When a neutral Co vacancy (next to 3 Co and 7 Zn) in CaCo5Zn7 (C2) (26-site supercell, all Δμ = 0 relative to the elemental phases) is calculated with r²SCAN, the E_f is 1.6 eV. When PtNi2Cu5 (I4/mmm) is calculated with r²SCAN, the bulk modulus B_0 is 192 GPa. When a B substitutional on N (site 3 of 3) in Ti6CN5 (P-3m1) (1 in every 20 substituted) is calculated with PBEsol, the energy of substitution is 2.7 eV. We ran HSE06 on a (100)-oriented surface of MgZn2Se3 (I-4m2) (10.1-Å-thick slab) and found that its calculated minimum direct band gap is 3.009 eV. When a Li substitutional on Ag in Ca3Ag2Zn (C2/m) (1 in every 8 substituted) is calculated with PBEsol, the density of states within about 0.4 eV of the Fermi energy is 0.715 states/eV per atom. We ran TASK on a sheet of PoSbBr (P3m1) (1 layer) (remark: doubtful) and found that its CBM depth below vacuum is 4.7 eV. We ran PBEsol on a neutral Zr vacancy (next to 12 Cr and 4 Zr) in Zr3Cr8Al (P3m1) (36-atom cell) and found that its density of states within about 0.4 eV of the Fermi energy is 1.120 states/eV per atom. We ran OFR2 on LaRu2GeP (I4mm) (remark: doubtful: it includes the strain energy of another functional's geometry) and found that its formation energy from the elements is -0.9 eV per atom. When MoPt5 (P-62m) is calculated with PET-OMat-S (machine-learned potential), the elastic constant C44 is 42.59 GPa, the ν_H is 0.387, the longitudinal sound velocity v_l (polycrystalline) is 4.188 km/s, the polycrystalline shear wave velocity is 1.800 km/s and the Debye temperature from elastic constants is 242.8 K. When ilmenite-type ZnSnO3 (R-3) is calculated with r²SCAN, the cell volume per atom is 11 Å3/atom. When a Pd substitutional on Al in AlB2 (P6/mmm) (1 in every 24 substituted) is calculated with HSE06 (remark: doubtful), the energy of substitution is 0.4 eV. We ran PET-MAD-S 1.6 (machine-learned potential) on Li3Ag2Cu (Amm2) (remark: doubtful: the cell and its end members may not have kept one structure) and found that its ΔH_mix relative to Ag5Cu (Amm2) and Li5Cu (Amm2) is -127.5 meV per atom. When a (110)-oriented surface of Hf3Sb (I-4) (15.7-Å-thick slab) is calculated with TM, the work function Φ is 3.6 eV. When a (110)-oriented surface of full-Heusler TiRu2Si (6.3-Å-thick slab) is calculated with r²SCAN, the work function Φ is 4.4 eV. When NbNi2Al (P63/mmc) is calculated with PBEsol (remark: without LO-TO splitting), the highest Γ-point phonon frequency is 389 cm⁻¹. We ran r2SCAN+rVV10 on Ge substituting for Sb (site 2 of 2) in GaAlPSb (Pm) (1 in 8) (remark: doubtful) and found that its energy of substitution is 0.7 eV.